SmRh3C (Pm-3m) was studied in r2SCAN, where its high-energy cut-off of the phonon spectrum equals 73 meV.

MgPdBi (F-43m) was studied in r2SCAN, where its high-energy cut-off of the phonon spectrum equals 26 meV.

the praseodymium palladium arsenide PrPd2As2 (I4/mmm) was studied in r2SCAN, where its high-energy cut-off of the phonon spectrum equals 30 meV.

Within r2SCAN, CaRhIn$_4$ (Pmma, orthorhombic) is found to have a high-energy cut-off of the phonon spectrum of 30 meV.

Within r2SCAN, Ti$_3$N (R$\bar{3}$c, rhombohedral) is found to have a high-energy cut-off of the phonon spectrum of 73 meV.

Within PBEsol+SOC, YPtAs (P6$_3$/mmc, hexagonal) is found to have a high-energy cut-off of the phonon spectrum of 31 meV.

Zr$_6$CuTe$_2$ (P$\bar{6}$2m, hexagonal) was studied in r2SCAN, where its high-energy cut-off of the phonon spectrum equals 32 meV.

Electrons in In7GaP8 (F-43m) was studied in PBEsol on HSE06 bands, where its high-energy cut-off of the phonon spectrum equals 43 meV.

Sc$_8$Te (P$\bar{6}$2m, hexagonal) was studied in PBEsol+SOC, where its high-energy cut-off of the phonon spectrum equals 32 meV.

Ta3Ga2 (P4/mbm) was studied in PBEsol+SOC, where its high-energy cut-off of the phonon spectrum equals 39 meV.

Within r2SCAN, TaNb$_2$Sn (P4$_2$/mmc, tetragonal) is found to have a high-energy cut-off of the phonon spectrum of 28 meV.

Within r2SCAN, PdPt$_2$Zn$_3$ (P4/mmm, tetragonal) is found to have a high-energy cut-off of the phonon spectrum of 28 meV.

Ti$_6$Pd$_7$Al$_{16}$ (Fm$\bar{3}$m, cubic) was studied in r2SCAN, where its high-energy cut-off of the phonon spectrum equals 51 meV.

Ti$_5$Al$_2$C$_3$ MAX phase was studied in r2SCAN, where its high-energy cut-off of the phonon spectrum equals 88 meV.

A15 Mo3Sn (Pm-3n) was studied in r2SCAN, where its high-energy cut-off of the phonon spectrum equals 33 meV.

Cu15Si4-type Li$_{15}$Ge$_4$ was studied in r2SCAN, where its high-energy cut-off of the phonon spectrum equals 56 meV.

BaNiSn$_3$ (I4mm, tetragonal) was studied in r2SCAN, where its high-energy cut-off of the phonon spectrum equals 24 meV.

A15 W was studied in r2SCAN, where its high-energy cut-off of the phonon spectrum equals 31 meV.

Ta$_8$Rh (I4/mmm, tetragonal) was studied in r2SCAN, where its high-energy cut-off of the phonon spectrum equals 24 meV.

L12 TiAl$_3$ was studied in r2SCAN, where its high-energy cut-off of the phonon spectrum equals 46 meV.

Within r2SCAN, Y$_3$Rh$_2$PdSn$_3$ (P$\bar{6}$2m, hexagonal) is found to have a high-energy cut-off of the phonon spectrum of 24 meV.

Sc$_2$TiN$_3$ (I4/mmm, tetragonal) was studied in r2SCAN, where its high-energy cut-off of the phonon spectrum equals 83 meV.

Within r2SCAN, LaRuGe (P4/nmm) is found to have a high-energy cut-off of the phonon spectrum of 30 meV.

CaNi$_4$As$_3$ (P4/mmm, tetragonal) was studied in r2SCAN, where its high-energy cut-off of the phonon spectrum equals 32 meV.